First-principles data

We ran r2SCAN+SOC on B substituting for C (next to 5 Hf and 1 Mo) in Hf3MoC4 (P-1) (1 in 16) and found that its D(E) averaged from about 0.4 eV below to about 0.4 eV above E<sub>F</sub> is 0.302 states/eV per atom. When a neutral Ga-on-In antisite (next to 3 As and 1 P) in In3Ga4PAs6 (P1) (28-atom cell, from the pure elements) is calculated with SevenNet-0 (machine-learned potential), the energy of formation is -0.27 eV. We ran MACE-MPA-0 (machine-learned potential) on Ir<sub>3</sub>Rh<sub>5</sub> (#123) and found that its volume per atom is 14.2 Å³ per atom. We ran r2SCAN+rVV10 on the (110) facet of rock salt LiI (6.3 Å film) and found that its surface energy γ is 0.34 J/m2.